chalcopyrite lithium gallium ditelluride / r2SCAN, static, by perturbation theory / powder d$_{eff}$ in the static limit: 42.61 pm/V / maximum static SHG coefficient for parallel polarizations: 58.22 pm/V